{"compound": "monoclinic HfO2", "space_group": "P21/c", "system": "La on Hf's site next to Zr on Hf's site, charge +1, spin 1, about C1 symmetry, nucleus: O with 1 Zr at 2.05 Å, 1 Hf at 2.22 Å, 1 O at 2.29 Å and 1 La at 2.34 Å, with the most spin", "method": "r²SCAN on HSE06 geometries", "¹⁷O NQCC [MHz]": -7.70, "net spin within the atom's Voronoi cell [electrons]": 0.458}
{"compound": "β-Ga2O3", "space_group": "C2/m", "system": "Mo on Ga's site, charge 0, spin 3/2, on the Ga site with 6 O at a mean 2.00 Å, about Cs symmetry, nucleus: O with 2 Ga at 1.82 Å and 1 Mo at 2.06 Å, 2.06 Å from the atom with the most spin", "method": "r²SCAN on HSE06 geometries", "¹⁷O NQCC [MHz]": 5.87, "net spin within the atom's Voronoi cell [electrons]": 0.096}
{"compound": "HfSiO4", "space_group": "I41/amd", "system": "N on O's site next to N on O's site, charge -1, spin 1/2, about C1 symmetry, nucleus: O with 1 Si at 1.63 Å and 2 Hf at 2.12 to 2.25 Å, 2.81 Å from the atom with the most spin", "method": "PBEsol on HSE06 geometries", "remark": "this charge is never the stable one; the sign means little, as η is near 1", "¹⁷O NQCC [MHz]": -2.38}
{"compound": "monoclinic ZrO₂", "space_group": "P2₁/c, monoclinic", "system": "F-Al pair (Fᵢ–Al_Zr), charge -1, spin 1/2, about C1 symmetry, nucleus: O with 1 O at 2.07 Å and 3 Zr at 2.21 to 2.26 Å, part of the defect and with the most spin", "method": "r²SCAN on HSE06 geometries", "remark": "this charge is never the stable one", "¹⁷O NQCC [MHz]": -8.60, "net spin within the atom's Voronoi cell [electrons]": 0.592}
{"compound": "ordered Hf₀.₅Zr₀.₅O₂", "space_group": "Pc, monoclinic", "system": "Sr-C pair (SrHf–CO), polar orthorhombic phase, Hf and Zr in alternate (001) planes, charge +1, spin 1/2, on the O site with 2 Hf and 2 Zr at a mean 2.19 Å, about C1 symmetry, nucleus: O with 1 C at 1.38 Å, 2 Hf at 2.14 to 2.56 Å and 1 Zr at 2.31 Å, 1.38 Å from the atom with the most spin", "method": "r²SCAN on HSE06 geometries", "remark": "this charge is never the stable one", "¹⁷O NQCC [MHz]": -6.77, "net spin within the atom's Voronoi cell [electrons]": 0.086}
{"compound": "rutile TiO₂", "space_group": "P4₂/mnm, tetragonal", "system": "substitutional Ta on the Ti site (TaTi), charge 0, spin 1/2, about C2v symmetry, nucleus: O with 3 Ti at 1.86 to 2.03 Å, 2.03 Å from the atom with the most spin, mean of 2 alike, the higher in isotropic coupling's size of 2 such", "method": "DFT-HSE06", "remark": "the defect's images may have set the spin's place; the sign means little, as η is near 1", "¹⁷O NQCC [MHz]": 1.27, "quadrupole asymmetry parameter": 0.96}
{"compound": "α-Al₂O₃", "space_group": "R3̄c, rhombohedral", "system": "vacancy-Y pair (VO–YAl), charge -1, spin 1/2, about C1 symmetry, nucleus: O with 4 Al at 1.84 to 2.05 Å, 2.99 Å from the atom with the most spin", "method": "r²SCAN on HSE06 geometries", "¹⁷O NQCC [MHz]": 2.52, "net spin within the atom's Voronoi cell [electrons]": 0.041}
{"compound": "zircon (ZrSiO₄)", "system": "La-F pair (LaZr–FO), charge -1, spin 1/2, about Cs symmetry, nucleus: O with 1 Si at 1.60 Å and 2 Zr at 2.14 to 2.21 Å, 2.14 Å from the atom with the most spin", "method": "DFT-HSE06", "remark": "this charge is never the stable one; the sign means little, as η is near 1", "¹⁷O NQCC [MHz]": -2.76, "quadrupole asymmetry parameter": 0.97}
{"compound": "B4 ZnO", "system": "S-Na pair (SO–NaZn), charge 0, spin 1/2, about C3v symmetry, nucleus: O with 3 Zn at 1.91 to 1.94 Å and 1 Na at 2.13 Å, 3.44 Å from the atom with the most spin, mean of 3 alike", "method": "r²SCAN on HSE06 geometries", "remark": "this charge is never the stable one", "¹⁷O NQCC [MHz]": 3.86, "net spin within the atom's Voronoi cell [electrons]": 0.050}
{"compound": "rutile GeO₂", "system": "substitutional Tc on the Ge site (TcGe), charge 0, spin 3/2, about D2h symmetry, nucleus: O with 2 Ge at 1.86 to 1.89 Å and 1 Tc at 1.97 Å, 1.97 Å from the atom with the most spin, mean of 4 alike", "method": "r²SCAN on HSE06 geometries", "¹⁷O NQCC [MHz]": 6.55, "net spin within the atom's Voronoi cell [electrons]": 0.099}
{"compound": "low quartz (SiO₂)", "system": "Zr-C pair (ZrSi–CSi), charge +1, spin 1/2, about C1 symmetry, nucleus: O with 2 Si at 1.60 to 1.63 Å, 2.52 Å from the atom with the most spin", "method": "r²SCAN on HSE06 geometries", "¹⁷O NQCC [MHz]": -4.57, "net spin within the atom's Voronoi cell [electrons]": 0.081}
{"compound": "BN", "space_group": "F4̄3m, cubic", "system": "H-O pair (Hᵢ–O_N), charge +1, spin 1/2, about C3v symmetry, nucleus: O with 1 H at 1.14 Å and 3 B at 1.58 Å, part of the defect, 1.14 Å from the atom with the most spin", "method": "r²SCAN on HSE06 geometries", "remark": "this charge is never the stable one", "¹⁷O NQCC [MHz]": 2.21, "net spin within the atom's Voronoi cell [electrons]": 0.229}
{"compound": "bixbyite In₂O₃", "space_group": "Ia3̄, cubic", "system": "vacancy-Mo pair (VIn–MoIn), charge +1, spin 1/2, on the In site with 6 O at a mean 2.18 Å and the In site with 6 O at a mean 2.19 Å, about C1 symmetry, nucleus: O with 4 In at 2.16 to 2.22 Å, 2.66 Å from the atom with the most spin", "method": "PBEsol on HSE06 geometries", "remark": "this charge is never the stable one; the sign means little, as η is near 1", "¹⁷O NQCC [MHz]": -1.42}
{"compound": "periclase (MgO)", "system": "substitutional Os on the Mg site (OsMg), charge +2, spin 1, about D4h symmetry, nucleus: O with 1 Os at 1.98 Å and 5 Mg at 2.17 to 2.30 Å, 1.98 Å from the atom with the most spin, mean of 2 alike", "method": "r²SCAN on HSE06 geometries", "¹⁷O NQCC [MHz]": -3.36, "net spin within the atom's Voronoi cell [electrons]": 0.157}